Compound, System, Functional, Remark, ¹⁷O NMR quadrupolar coupling parameter C_Q [MHz]
amorphous InGaZnO4, "O atom (bonded to 2 In, 1 Ga and 1 Zn; 3.09 Å from the defect) at interstitial H (charge +1; as a hydroxyl; nearest metals Ga at 2.5 Å, Zn at 2.5 Å, Zn at 2.7 Å, Ga at 2.7 Å and Ga at 2.8 Å)", LAK on r²SCAN geometries, such values missed their lab check; a learned potential made the glass; includes a lasting rearrangement of the glass, 2.33